Simulation summary

| compound | space group | case | functional | calculated band gap [eV] |
|---|---|---|---|---|
| Mg3HgSe4 | Cmmm | - | vdW-DF3-opt2 | 0.00 |
| SnGe3 | R-3m | +2% axial strain in the [11-20] direction | r2SCAN+SOC | 0.00 |
| Cu2AlGaI8 | C2 | - | HSE06 | 3.23 |
| BaSrO4 | Cmmm | biaxial ε∥ = +1%, (100) plane | RS-DDH | 5.51 |
| Y2Ru2Zn | Immm | - | r2SCAN+rVV10 | 0.00 |
| Mg3Au2Ag | P4/mmm | on the lattice of Mg3Ir2Ag | AM05 | 0.00 |
| Sr3SiO5 | P-43m | - | GW (G0W0@HSE06) | 5.32 |
| Ti3CoPt2Ge3 | R32 | - | LDA | 0.00 |